compound  space group  theory  theoretical smallest direct band-gap energy Eg,dir [eV]  ρ [g/cc]  decomposition energy ΔEd (compound minus competing phases) [meV/atom]
Bi4Ga2S9  P-3c1  HSE06+D3  1.10  6.04  148